Calculated properties

When the Cl-transfer step from adsorbed CH3Cl to the Ni(111) surface, CH3Cl* → CH3* + Cl* is calculated with r²SCAN+rVV10//rev-vdW-DF2 (remark: not checked against measurements), the ΔE_rxn (species adsorbed separately) is -1.84 eV.

When the elementary step CCC* → C2* + C* on RhAl(110) with mixed Al/Rh termination is calculated with optB88-vdW//rev-vdW-DF2 (remark: not checked against measurements), the ΔE_rxn (species adsorbed separately) is 0.06 eV.

When the reaction O-H* + MoO2Cl2 → O-MoO2Cl* + HCl at a full inhibitor layer of CF3C2H4SH (bound by CF3C2H4SH + OH* → C3H4SF3* + H2O; 2.7 per nm²) on a-Al2O3 with an OH site density of 7.2 sites/nm² (1.11 nm² cell) is calculated with r²SCAN+rVV10 (remark: not checked against measurements; one patch of a glass that a learned potential made; the slab has a lower form), the reaction energy from the separated reactants to the adsorbed products is -0.25 eV.

When the reaction O-H* + Ru(EtCp)2 → O-Ru(EtCp)* + EtCpH (Ru(EtCp)2 = bis(ethylcyclopentadienyl)ruthenium) at a full inhibitor layer of butyl(dimethylamino)dimethylsilane (bound by SiMe2(nBu)(NMe2) + H* → SiC6H15* + C2H7N; 2.1 per nm²), less one molecule per cell, on a-SiO2 with an OH site density of 4.1 sites/nm² (1.45 nm² cell) is calculated with r²SCAN+rVV10 (remark: not checked against measurements; one patch of a glass that a learned potential made; the slab has a lower form), the reaction energy from the separated reactants to the adsorbed products is 0.44 eV.

When the reaction SiF3* → SiF2* + F* on Si-terminated tetragonal WSi2(112) is calculated with rev-vdW-DF2 (remark: not checked against measurements), the ΔE_rxn (species adsorbed separately) is -0.06 eV.

We ran rev-vdW-DF2//r²SCAN+rVV10 on the reaction Cl* + H* → HCl(g) (recombinative desorption; both atoms leave one Ge atom) with both atoms from the first of two neighbouring top atoms that aren't dimerised (GeH-Cl and GeH-H) on otherwise H-covered Ge(001)-(2×1) with an in-plane strain of −3.0% (2.41 nm² cell) (remark: not checked against measurements) and found that its reaction energy ΔEr to the isolated products is 1.10 eV, its reaction energy, final state = products on the surface before desorption is 0.91 eV and its energy needed to release the adsorbed product into the gas phase is 0.19 eV.

When the reaction [O]* + Mo(CO)6 → [O]Mo(CO)5* + CO at a full inhibitor layer of butanoic acid (bound by nPrCOOH → C4H7O* + O* + ½ H2; 3.9 per nm²) on clean (110) facet of Mo (1.54 nm² cell) is calculated with optB88-vdW//r²SCAN+rVV10 (remark: not checked against measurements; the separated products may be too high), the reaction energy from the separated reactants to the separated products is 0.84 eV.

When the reaction CH3NCH* → CH3NC* + H* on Co/Si-terminated CoSi(100) is calculated with optB88-vdW//rev-vdW-DF2 (remark: not checked against measurements), the ΔE_rxn (species adsorbed separately) is 0.32 eV.